HSE06 on r2SCAN geometries run on amorphous InGaZnO4 quenched at 270 K/ps, O atom (bonded to 1 In and 2 Ga at 1.92 to 2.17 Å), defect-free, melt-quenched sample 8 (remark: such values missed their lab check; a learned potential made the glass) finished: ¹⁷O QCC (C_Q) = 3.24 MHz